## Rh3CoAl4 (P4/mmm), Pb substituting for Al (8-fold site), 1 in 16
MS1 results
N(E) within ~0.4 eV of EF: 0.291 states/eV per atom
spin polarization P close to the Fermi level: 28.20 %
maximum spin magnetic moment on a single atom: 0.973 μB

## (11-20)-oriented Hf2ZrC2N surface (P3m1), thickness t = 6.5 Å
MACE-MPA-0 (machine-learned potential) results
surface energy σ: 2.92 J m-2